First-principles data

Q: What does PBEsol on HSE06 geometries give for a rhenium dopant on a silicon site (Re_Si) in β-Si3N4 (charge +2, spin 1/2, about Cs symmetry, nucleus: Si with 4 N at 1.71 to 1.77 Å, 3.05 Å from the atom with the most spin) (remark: the isotropic part lacks core polarization)?
A: The ²⁹Si isotropic hyperfine coupling constant is -39.7 MHz and the anisotropic ²⁹Si hyperfine constant b (A∥ = a + 2b) is -2.82 MHz.

Task: estimate the r2SCAN on HSE06 geometries result for the tin–aluminum complex (Sn_Si–Al_Si) in quartz (SiO2) (space group P3221, #154) (charge 0, spin 1/2, about C1 symmetry, nucleus: Si with 4 O at 1.59 to 1.62 Å, 3.34 Å from the atom with the most spin) (remark: HSE06, which gave the structure, may spread the hole too far; the isotropic part lacks core polarization).
Answer: ²⁹Si isotropic hyperfine coupling constant 2.64 MHz and anisotropic ²⁹Si hyperfine constant b (A∥ = a + 2b) -0.36 MHz

Q: What does PBEsol on HSE06 geometries give for the titanium–phosphorus complex (Ti_Si–P_Si) in 4H-SiC (space group P63mc, #186) (4H polytype, charge 0, spin 1/2, on the quasi-cubic site of Si and the quasi-cubic site of Si, about C1 symmetry, nucleus: Si with 4 C at 1.84 to 1.91 Å, 3.02 Å from the atom with the most spin) (remark: the isotropic part lacks core polarization)?
A: The ²⁹Si isotropic hyperfine coupling constant is -36.0 MHz and the anisotropic ²⁹Si hyperfine constant b (A∥ = a + 2b) is -0.40 MHz.

Q: What does r2SCAN on HSE06 geometries give for interstitial vanadium (V, which isn't a vacancy) in zinc-blende SiGe (space group F-43m) (an ordered alloy, charge +1, spin 2, about Td symmetry, nucleus: Si with 4 Ge at 2.38 to 2.46 Å and 1 V at 2.51 Å, 2.51 Å from the atom with the most spin, mean of 4 alike) (remark: the ground state is unsure; a mean over unlike nuclei or directions; the isotropic part lacks core polarization)?
A: The ²⁹Si isotropic hyperfine coupling constant is 10.2 MHz and the anisotropic ²⁹Si hyperfine constant b (A∥ = a + 2b) is 0.31 MHz.

Q: What does HSE06 give for an iron dopant on a hafnium site (Fe_Hf) in HfSiO4 (space group I41/amd, #141) (charge 0, spin 3, about C1 symmetry, nucleus: Si with 4 O at 1.59 to 1.67 Å, 3.28 Å from the atom with the most spin) (remark: the ground state is unsure; the isotropic part lacks core polarization)?
A: The ²⁹Si isotropic hyperfine coupling constant is 4.45 MHz and the anisotropic ²⁹Si hyperfine constant b (A∥ = a + 2b) is -0.32 MHz.

Task: estimate the r2SCAN on HSE06 geometries result for the nitrogen–bismuth complex (N_i–Bi_Si) in diamond cubic Si (charge +1, spin 1/2, about Cs symmetry, nucleus: Si with 4 Si at 2.34 to 2.36 Å, 5.73 Å from the atom with the most spin, mean of 2 alike) (remark: sensitive to the k-mesh; the isotropic part lacks core polarization).
Answer: ²⁹Si isotropic hyperfine coupling constant -9.11 MHz and anisotropic ²⁹Si hyperfine constant b (A∥ = a + 2b) -1.08 MHz

Task: estimate the HSE06 result for the zirconium–silicon complex (Zr_Hf–Si_Hf) in monoclinic HfO2 (space group P21/c, #14) (charge -1, spin 1/2, about C1 symmetry, nucleus: Si with 3 O at 1.67 to 1.70 Å, part of the defect and with the most spin) (remark: the isotropic part lacks core polarization).
Answer: ²⁹Si isotropic hyperfine coupling constant -1745 MHz and anisotropic ²⁹Si hyperfine constant b (A∥ = a + 2b) -60.2 MHz

Q: What does HSE06 give for the zinc–silicon complex (Zn_In–Si_In) in bixbyite In2O3 (charge +1, spin 1/2, on the In site with 6 O at a mean 2.19 Å and the In site with 6 O at a mean 2.19 Å, about C1 symmetry, nucleus: Si with 4 O at 1.65 to 1.68 Å, part of the defect, 2.63 Å from the atom with the most spin) (remark: a lower, rearranged state exists; the isotropic part lacks core polarization)?
A: The ²⁹Si isotropic hyperfine coupling constant is 16.6 MHz and the anisotropic ²⁹Si hyperfine constant b (A∥ = a + 2b) is -0.53 MHz.